* amorphous SiO2 with 4.1 OH per nm², band of the rock of CH2 bonded to C and Si (mixed with the rock of CH2 bonded to two C; one mode per cell) at the reacting site after the step O-H* + O-Si(nPr)Cl2* → (O)2Si(nPr)Cl* + HCl (earlier: Si(nPr)Cl3 binds at O-H and loses Cl as HCl), 1.5 nm² cell: r²SCAN+rVV10 (remark: not checked against measurements; one small patch, and a learned potential made the glass; the product may have lower forms; less sure, as it couples to atoms that were held) infrared intensity I_⊥ (per cell, field perpendicular to the surface plane) 5.7 km/mol